DFT results

formula, symmetry, method, result
cubic K2NaUBr6, Fm-3m, PBEsol, net magnetic moment 0.30 μB per atom
tetragonal Ag2CoSiTe4, I-42m, r2SCAN, volume 29.2 Å³ per atom